DFT results

Task: estimate the r2SCAN+rVV10 result for a free-standing (101) slab of polar orthorhombic (Pca21) Hf₀.₅Zr₀.₅O₂ with 6 cation layers (P ∥ c, alternating Hf/Zr planes, unpassivated) (remark: not checked against measurements; includes the effect of the field from its faces' net charge).
Answer: excess stress per surface in the direction of the 5.04 Å cell edge (positive values tensile) -0.75 N/m, excess in-plane normal force per unit width per face perpendicular to the 5.04 Å cell edge (positive in tension) 3.67 N/m and absolute in-plane excess shear stress per surface parallel to the 5.04 Å cell edge 0.42 N/m